First-principles data

When the (110) surface of Fe3Cd2B (P4132) is calculated with r2SCAN (remark: perhaps lowered by a distortion), the surface energy σ is 1.0 J m-2.